Calculated properties

orthorhombic perovskite potassium niobium oxide ([001]–[100] shear strain: +3%) was studied in GGA-PBEsol (remark: doubtful: the cells may differ in a second way, such as a distortion that only some of them made, so their differences needn't come from the stated change), where its average electron effective mass equals 0.52 m_0. Mn3FePb2F12 (C2) was studied in LDA+U, where its average electron effective mass equals 0.62 m_0. face-centered cubic argon (-0.8% (111) biaxial strain) was studied in SCAN+rVV10, where its average electron effective mass equals 0.53 m_0. Experimentally, unstrained Ar (solid, Fm-3m) has an electron mass of 0.45 m_e (from Wannier series of methyl iodide impurity, impurity absorption spectra). Within mBJ, Hg2Mg3S4Se (R3m) (on the lattice of Pb2Mg3S4Se) is found to have an average electron effective mass of 0.29 m_0.